Computed values

formula; system; method; remark; result
(101) surface of α-cristobalite SiO2 with 4.9 Q³ silanols per nm²; "reaction O-AlEt2* + H → O-AlEt(CH2CH2)* + H2 (hydrogen abstraction by a radical; following O-H* + AlEt3 → O-AlEt2* + C2H6; the grafted Al is bonded to one O and one OH of the surface), simulation box cross-sectional area: 1.63 nm2"; transition-state theory on HSE06-D3(BJ)//r²SCAN+rVV10; not checked against measurements; "log10(r/s⁻¹) per free site from the gas at 1 Torr and 100 °C 3.6; log10(r/s⁻¹) per free site from the gas at 1 Torr and 200 °C 3.9; log10(r/s⁻¹) per free site from the gas at 1 Torr and 300 °C 4.1; log10(r/s⁻¹) per free site from the gas at 1 Torr and 400 °C 4.3"
bare InP (110) surface; "reaction H2O(g) → OH* + H* (dissociative adsorption; OH goes to the In atom and H to the P atom) at two top atoms that surface each other across a trough (bare In and bare P), simulation box cross-sectional area: 1.47 nm2"; transition-state theory on HSE06-D3(BJ)//r²SCAN+rVV10; r2SCAN+rVV10 missed its lab check on barriers; "log10(r/s⁻¹) per free site from the gas at 1 Torr and 400 °C 2.6; log10(r/s⁻¹) per free site from the gas at 1 Torr and 550 °C 2.7; log10(r/s⁻¹) per free site from the gas at 1 Torr and 700 °C 2.7; log10(k_f/s⁻¹) at 400 °C starting from the adsorbed pre-reaction complex 6.6; log10(k_f/s⁻¹) at 550 °C starting from the adsorbed pre-reaction complex 7.7; log10(k_f/s⁻¹) at 700 °C starting from the adsorbed pre-reaction complex 8.6"
H-covered Si(001)-(2×1) with rebonded SB step edges, apart from the reacting sites; "reaction Si2H6(g) → SiH3* + SiH3* (dissociative adsorption; SiH3 goes to the Si atom and SiH3 to the Ge atom) at two neighbouring rebonded atoms at a step's foot (bare Si and bare Ge), slab model with a 4.73 nm² lateral cell"; transition-state theory on RPBE//r²SCAN+rVV10; r2SCAN+rVV10 missed its lab check on barriers; "log10(rate/s⁻¹) per free site from the gas at 1 Torr, 400 °C -2.2; log10(rate/s⁻¹) per free site from the gas at 1 Torr, 600 °C -1.2; log10(rate/s⁻¹) per free site from the gas at 1 Torr, 800 °C -0.5; log10(rate/s⁻¹) per free site from the gas at 1 Torr, 1000 °C 0.0"
H/Ge(001)-(2×1), H-covered everywhere but the reaction site; reaction SiH2Cl2(g) → SiHCl2* + H* (dissociative adsorption) at the two atoms of one dimer (bare Ge and bare Ge), slab model with a 2.56 nm² lateral cell; transition-state theory on r²SCAN+rVV10; this method missed its lab check on barriers; "log10(rate/s⁻¹) per free site from the gas at 1 Torr, 300 °C 0.4; log10(rate/s⁻¹) per free site from the gas at 1 Torr, 400 °C 0.6; log10(rate/s⁻¹) per free site from the gas at 1 Torr, 500 °C 0.7; lg(k/s⁻¹), adsorbed state → TS, at 300 °C 7.9; lg(k/s⁻¹), adsorbed state → TS, at 400 °C 8.5; lg(k/s⁻¹), adsorbed state → TS, at 500 °C 8.9"
bare monoclinic WO3(001); ligand transfer O* + SF4 → O-SF3* + F*, which hands F to a top W atom (originally bonded to 5 O), 1.08 nm² cell; transition-state theory on RPBE//r²SCAN+rVV10; "not checked against measurements; a higher saddle may lie on the way; a lower path may exist"; "log10(rate/s⁻¹) per free site, from the gas at 1 Torr and 150 °C -18.5; log10(rate/s⁻¹) per free site, from the gas at 1 Torr and 250 °C -14.9; log10(rate/s⁻¹) per free site, from the gas at 1 Torr and 350 °C -12.5"
(111) surface of silicon with one H atop every top-layer Si atom; etch step (*Si)SiH2F + HF(g) → *SiH + SiH2F2(g) (HF breaking the last Si-Si back bond), periodic surface cell, 1.15 nm² in area; transition-state theory on rev-vdW-DF2//r²SCAN+rVV10; r2SCAN+rVV10 missed its lab check on barriers; "log10(rate/s⁻¹) per free site, from the gas at 1 Torr and 25 °C -14.4; log10(rate/s⁻¹) per free site, from the gas at 1 Torr and 250 °C -7.2; log10(rate/s⁻¹) per free site, from the gas at 1 Torr and 600 °C -3.2; log10 of the rate coefficient in s⁻¹ for crossing the activation barrier from the adsorbed state, 25 °C -9.0; log10 of the rate coefficient in s⁻¹ for crossing the activation barrier from the adsorbed state, 250 °C -0.2"
a-InGaZnO4 surface, OH coverage 6.9 nm⁻²; etch step HF(g) → F (on 1 Ga) + H (on 1 O) (HF splitting its H-F bond, starting over Ga and O), periodic surface cell, 1.16 nm² in area; transition-state theory on HSE06-D3(BJ)//r²SCAN+rVV10; "not checked against measurements; one patch of a glass that a learned potential made; the surface is metastable, as it has a lower form"; "log10(rate/s⁻¹) per free site, from the gas at 1 Torr and 600 °C 4.9; log10 of the rate coefficient in s⁻¹ for crossing the activation barrier from the adsorbed state, 25 °C 6.8; log10 of the rate coefficient in s⁻¹ for crossing the activation barrier from the adsorbed state, 250 °C 9.3; log10 of the rate coefficient in s⁻¹ for crossing the activation barrier from the adsorbed state, 600 °C 10.7"
bare GaN(10-10); "reaction AlCl3(g) → AlCl2* + Cl* (dissociative adsorption; AlCl2 goes to the Ga atom and Cl to the N atom) at two bonded surface atoms (bare Ga and bare N), slab model with a 1.32 nm² lateral cell"; transition-state theory on RPBE//r²SCAN+rVV10; r2SCAN+rVV10 missed its lab check on barriers; "log10(rate/s⁻¹) per free site from the gas at 1 Torr, 1100 °C -5.0; lg(k/s⁻¹), adsorbed state → TS, at 700 °C -5.7; lg(k/s⁻¹), adsorbed state → TS, at 900 °C -2.4; lg(k/s⁻¹), adsorbed state → TS, at 1100 °C -0.1"
AlN(10-10) facet whose top Al atoms each carry one OH and whose top N atoms each carry one H; etch step *Al + *OH + HF(g) → *Al-F + H2O(g) (HF turning OH into H2O), simulation box with 0.93 nm² in-plane area; transition-state theory on HSE06-D3(BJ)//r²SCAN+rVV10; "not checked against measurements; the surface is metastable, as it has a lower form"; "log10(r/s⁻¹) for barrier crossing per vacant site from the gas at 1 Torr and 600 °C 3.9; log₁₀[k(25 °C)/s⁻¹] for reaction from the adsorbed complex 6.6; log₁₀[k(250 °C)/s⁻¹] for reaction from the adsorbed complex 9.0; log₁₀[k(600 °C)/s⁻¹] for reaction from the adsorbed complex 10.3"
4H-SiC(000-1), with one F on each top C atom; etch step F2(g) → F (near the surface, with no covalent bond to it) + F (on its neighbour Si), with the surface's C-Si parted (the first reaction of F2 near the C-Si back bond of (*Si)3CF), periodic surface cell, 0.98 nm² in area; transition-state theory on RPBE//r²SCAN+rVV10; "r2SCAN+rVV10 missed its lab check on barriers; another bond may react more easily; on the hexagonally stacked one of this polytype's two terraces"; "log10(rate/s⁻¹) per free site, from the gas at 1 Torr and 25 °C -26.2; log10(rate/s⁻¹) per free site, from the gas at 1 Torr and 250 °C -13.9; log10(rate/s⁻¹) per free site, from the gas at 1 Torr and 600 °C -7.2"
β-Si3N4(0001) surface with 6.0 NH2 groups and 6.0 NH groups per nm²; "etch step (*N)2SnF2 + H2O(g) → (*N)SnF2(OH) + *NH (H2O breaking the Sn-N back bond; once the site has reacted with 1 HF; Sn in place of the reacting Si atom; the site also has a dative bond to *NH2), simulation box with 1.50 nm² in-plane area"; transition-state theory on r²SCAN+rVV10; "this method missed its lab check on barriers; a higher saddle may lie on the way"; "log10(r/s⁻¹) for barrier crossing per vacant site from the gas at 1 Torr and 250 °C -3.3; log10(r/s⁻¹) for barrier crossing per vacant site from the gas at 1 Torr and 600 °C -1.4; log₁₀[k(25 °C)/s⁻¹] for reaction from the adsorbed complex -7.1; log₁₀[k(250 °C)/s⁻¹] for reaction from the adsorbed complex 0.8; log₁₀[k(600 °C)/s⁻¹] for reaction from the adsorbed complex 5.0"
clean Si(001)-(2×1) with a single substitutional As in the top layer, at the nearest equivalent site not directly bonded to the reaction site; reaction AsH3(g) → AsH2* + H* (dissociative adsorption) at the two atoms of one dimer (bare Si and bare Si), slab model with a 2.36 nm² lateral cell; transition-state theory on rev-vdW-DF2//r²SCAN+rVV10; "r2SCAN+rVV10 missed its lab check on barriers; a lower path may exist"; "log10(rate/s⁻¹) per free site from the gas at 1 Torr, 400 °C 3.9; log10(rate/s⁻¹) per free site from the gas at 1 Torr, 600 °C 3.6; log10(rate/s⁻¹) per free site from the gas at 1 Torr, 800 °C 3.5; log10(rate/s⁻¹) per free site from the gas at 1 Torr, 1000 °C 3.4"
fluorine-passivated α-Al2O3(0001) with 15.3 fluorine atoms per nm²; ligand transfer F* + GeCl4 → Cl* + GeFCl3, which hands Cl to a top Al atom (originally bonded to 3 O and 3 F), periodic surface cell, 1.37 nm² in area; transition-state theory on rev-vdW-DF2//r²SCAN+rVV10; "r2SCAN+rVV10 missed its lab check on barriers; a lower path may exist; a surface atom is also pulled from its site"; "log10(rate/s⁻¹) per free site, from the gas at 1 Torr and 150 °C -34.9; log10(rate/s⁻¹) per free site, from the gas at 1 Torr and 250 °C -27.9; log10(rate/s⁻¹) per free site, from the gas at 1 Torr and 350 °C -23.1; log10 of the rate coefficient in s⁻¹ for crossing the activation barrier from the adsorbed state, 150 °C -26.3; log10 of the rate coefficient in s⁻¹ for crossing the activation barrier from the adsorbed state, 250 °C -18.9; log10 of the rate coefficient in s⁻¹ for crossing the activation barrier from the adsorbed state, 350 °C -13.8"
β-ZrF4 (100) surface; ligand transfer F* + HI → I* + HF, which hands I to a top Zr atom (originally bonded to 6 F), periodic surface cell, 1.54 nm² in area; transition-state theory on rev-vdW-DF2//r²SCAN+rVV10; "r2SCAN+rVV10 missed its lab check on barriers; a lower path may exist; the products lie above the transition state"; "log10(rate/s⁻¹) per free site, from the gas at 1 Torr and 150 °C -0.5; log10(rate/s⁻¹) per free site, from the gas at 1 Torr and 250 °C 0.0; log10(rate/s⁻¹) per free site, from the gas at 1 Torr and 350 °C 0.3; log10 of the rate coefficient in s⁻¹ for crossing the activation barrier from the adsorbed state, 150 °C 5.4; log10 of the rate coefficient in s⁻¹ for crossing the activation barrier from the adsorbed state, 250 °C 6.7; log10 of the rate coefficient in s⁻¹ for crossing the activation barrier from the adsorbed state, 350 °C 7.6"
otherwise H-terminated GaN(0001) with one Si atom substituted at the nearest equivalent top-layer site not bonded to the reaction site; "reaction NH3(g) + CH3* → NH2* + CH4(g) (exchange with a surface group; the molecule's H atom bonds to the surface group's C atom, and the rest of the molecule stays on the surface) at a surface Ga atom, H-covered to 0.75 monolayer, next to an H-covered Ga, 1.05 nm² periodic surface cell"; transition-state theory on rev-vdW-DF2//r²SCAN+rVV10; not checked against measurements; "log10(rate/s⁻¹) per free site from the gas at 1 Torr, 700 °C 3.5; log10(rate/s⁻¹) per free site from the gas at 1 Torr, 900 °C 3.3; log10(rate/s⁻¹) per free site from the gas at 1 Torr, 1100 °C 3.1; lg(k/s⁻¹), adsorbed state → TS, at 700 °C 6.0; lg(k/s⁻¹), adsorbed state → TS, at 900 °C 7.2; lg(k/s⁻¹), adsorbed state → TS, at 1100 °C 8.0"
fluorinated (010)-oriented beta-phase Ga2O3, fluorine areal density 11.6×10¹⁴ cm⁻²; ligand transfer F* + SiHCl(CH3)2 → Cl* + SiHF(CH3)2, which hands Cl to a top Ga atom (originally bonded to 3 F and 2 O), periodic surface cell, 1.37 nm² in area; transition-state theory on RPBE//r²SCAN+rVV10; "r2SCAN+rVV10 missed its lab check on barriers; the surface is metastable, as it has a lower form"; "log10(rate/s⁻¹) per free site, from the gas at 1 Torr and 150 °C -14.4; log10(rate/s⁻¹) per free site, from the gas at 1 Torr and 250 °C -11.7; log10(rate/s⁻¹) per free site, from the gas at 1 Torr and 350 °C -9.9"
α-AlF3(01-12) with a single AlF3 ad-unit; ligand transfer F* + SiCl(CH3)3 → Cl* + SiF(CH3)3, which hands Cl to the added Al atom (originally bonded to 5 F), periodic surface cell, 1.92 nm² in area; transition-state theory on HSE06-D3(BJ)//r²SCAN+rVV10; "r2SCAN+rVV10 missed its lab check on barriers; the barrier may be largely the molecule's release from another site"; "log10(rate/s⁻¹) per free site, from the gas at 1 Torr and 150 °C -9.2; log10(rate/s⁻¹) per free site, from the gas at 1 Torr and 250 °C -7.3; log10(rate/s⁻¹) per free site, from the gas at 1 Torr and 350 °C -6.0; log10 of the rate coefficient in s⁻¹ for crossing the activation barrier from the adsorbed state, 150 °C -8.9; log10 of the rate coefficient in s⁻¹ for crossing the activation barrier from the adsorbed state, 250 °C -4.8; log10 of the rate coefficient in s⁻¹ for crossing the activation barrier from the adsorbed state, 350 °C -1.9"
pristine rutile SnO2(110); ligand transfer O* + SO2Cl2 → O-SO2Cl* + Cl*, which hands Cl to a top Sn atom (originally bonded to 5 O), periodic surface cell, 1.29 nm² in area; transition-state theory on RPBE//r²SCAN+rVV10; "not checked against measurements; a higher saddle may lie on the way; sensitive to the slab's thickness; the barrier may be largely the molecule's release from another site"; "log10(rate/s⁻¹) per free site, from the gas at 1 Torr and 150 °C -12.7; log10(rate/s⁻¹) per free site, from the gas at 1 Torr and 250 °C -10.2; log10(rate/s⁻¹) per free site, from the gas at 1 Torr and 350 °C -8.4"
H-passivated Si(001)-2×1, except at the reaction site, with a single subsurface P atom just below that site; reaction SiH2Cl2(g) → SiH2Cl* + Cl* (dissociative adsorption) at the two atoms of one dimer (bare Si and bare Si), slab model with a 2.36 nm² lateral cell; transition-state theory on RPBE//r²SCAN+rVV10; "r2SCAN+rVV10 missed its lab check on barriers; a lower path may exist"; "log10(rate/s⁻¹) per free site from the gas at 1 Torr, 400 °C -4.1; log10(rate/s⁻¹) per free site from the gas at 1 Torr, 600 °C -2.8; log10(rate/s⁻¹) per free site from the gas at 1 Torr, 800 °C -2.0; log10(rate/s⁻¹) per free site from the gas at 1 Torr, 1000 °C -1.3"
bare Al(111); etch step HCl(g) → Cl (on 1 Al) + H (on 3 Al) (HCl breaking its H-Cl bond), 1.10 nm² cell; transition-state theory on r²SCAN+rVV10; not checked against measurements; "log10(rate/s⁻¹) per free site, from the gas at 1 Torr and 25 °C 3.8; log10(rate/s⁻¹) per free site, from the gas at 1 Torr and 250 °C 3.7; log10(rate/s⁻¹) per free site, from the gas at 1 Torr and 600 °C 3.9; log10 of the rate coefficient in s⁻¹ for crossing the activation barrier from the adsorbed state, 25 °C 9.6; log10 of the rate coefficient in s⁻¹ for crossing the activation barrier from the adsorbed state, 250 °C 10.5"